Calculated properties

trigonal Al2NP [P3m1], -1.5% (10-10) biaxial strain by MACE-MPA-0 (machine-learned potential) → atomic volume 15.0 Å³ per atom